DFT results

Crystal	Case	Functional	Remark	Result
hydroxylated α-cristobalite SiO₂(101) with 4.9 single silanols per nm²	etch step (*O)2SiF2 + HF(g) → (*O)SiF3 + *OH (HF breaking the Si-O back bond; once the site has reacted with 1 HF), lateral cell area of 1.63 nm²	ωB97M-V//r2SCAN+rVV10 with a CCSD(T) cluster correction	not checked against measurements	adsorption energy E_ads prior to reaction, with negative values for exothermic adsorption -0.57 eV; E(product) − E(separated reactants) -0.20 eV
Si(111) terminated with one H per outermost Si atom	etch step (*Si)GeH(OH)2 + HF(g) → *SiH + GeHF(OH)2(g) (HF breaking the last Ge-Si back bond), lateral cell area of 1.15 nm²	HSE06-D3(BJ)//r2SCAN+rVV10	not checked against measurements	adsorption energy E_ads prior to reaction, with negative values for exothermic adsorption -0.51 eV; reaction energy ΔE = E(separated products) − E(separated reactants) -0.02 eV; ΔE_rxn (separated reactants → adsorbed products, before desorption) -0.31 eV; energy to desorb the gaseous product 0.30 eV